- SiH3N(CH3)2 + BBr3 → SiH2BrN(CH3)2 + BHBr2 (gas-phase ligand exchange): ωB97X-D3(BJ) length of the newly formed Si–Br bond in the first product 2.24 Å, first-product Mayer bond order for the newly created Si–Br bond 1.09, Si Hirshfeld charge (first product) 0.35 e, d(B–H) of the new bond in the second product 1.19 Å, Mayer bond order of the new B-H bond in the second product 0.99, Hirshfeld atomic charge of B in the second reaction product 0.12 e